First-principles data

fergusonite LuNbO4 in C2/c, -1% uniaxial strain along [010] by r²SCAN → calculated band-gap energy 4.10 eV
Co5Pd2 in Immm, no spin by GAM → DOS near E_F (about ±0.4 eV) 2.345 states/eV per atom
monoclinic In₅GaAs₂Sb₄ in Pm, uniaxial strain ∥ [010]: -0.5% by PBEsol → calculated band-gap energy 0.00 eV
C40 TiSi2 in P6222, +2% biaxial strain in the (10-10) plane by MS-B86bl → DOS near E_F (about ±0.2 eV) 0.395 states/eV per atom
rhombohedral Ta₂Si₅C₇ in R3m by PET-OMat-S (machine-learned potential) → E_f -0.06 eV atom⁻¹
rhombohedral CsBrF₂ in R-3m, constrained to the CsClF₂ lattice by PBEsol (remark: doubtful) → hole effective mass (harmonic mean over directions) 3.127 m_e
tetragonal Ta-Pd compound TaPd₇ in I4/mmm by SevenNet-0 (machine-learned potential) → elastic constant C44 63.50 GPa, VRH Poisson's ratio 0.376, v_L (polycrystal) 4.293 km s⁻¹, polycrystalline transverse sound velocity 1.911 km s⁻¹, Debye temperature derived from elastic moduli 257.2 K
orthorhombic Ca₄BiTe₂Br in Cmme by PET-OMat-S+D3(BJ) (machine-learned potential) → mean atomic volume 31.1 Å3/atom